{"compound": "amorphous InGaZnO4 (a-InGaZnO4)", "system": "O atom (neighbours Ga at 1.85 Å (which has 4 O), In at 2.19 Å (6 O), In at 2.23 Å (6 O), In at 2.63 Å (6 O); 3.93 Å from the defect) at an O vacancy (charge +2; the missing O was bonded to 2 Ga and 1 Zn; nearest metals Ga at 2.3 Å, Zn at 2.4 Å, Ga at 2.4 Å, Ga at 3.1 Å and In at 3.5 Å)", "method": "r2SCAN ΔSCF", "remark": "not checked against measurements; a learned potential made the glass; without the cell's charged background, about 0.2 eV higher per unit of positive charge", "ΔEB(O 1s) with respect to the pristine-film O average [eV]": -0.10}
{"compound": "amorphous InGaZnO_x (In/Ga/Zn molar ratio 1/3/6)", "system": "O atom (neighbours Ga at 1.84 Å (which has 4 O), Zn at 1.94 Å (5 O), Zn at 2.31 Å (5 O), In at 2.34 Å (6 O)), quenched structure 1, no defects", "method": "LAK ΔSCF on r2SCAN geometries", "remark": "not checked against measurements; a learned potential made the glass", "ΔEB(O 1s) with respect to the pristine-film O average [eV]": -0.08}